monoclinic HfO₂, (Y_Hf–Ti_Hf) defect complex, charge 0, spin 1/2, about C1 symmetry, nucleus: O with 3 Hf at 2.05 to 2.13 Å, 2.72 Å from the atom with the most spin
functional: HSE06 hybrid DFT
remark: a lower, rearranged state exists
isotropic ¹⁷O HFCC: -4.45 MHz
¹⁷O dipolar hyperfine coupling T (A∥ = a_iso + 2T): -4.58 MHz
oxygen-17 quadrupole coupling constant (QCC): 0.80 MHz
electric field gradient asymmetry parameter: 0.64
Voronoi atomic spin population ρ: 0.025 electrons
N_s↑ − N_s↓ in the atom's PAW sphere: 0.001 electrons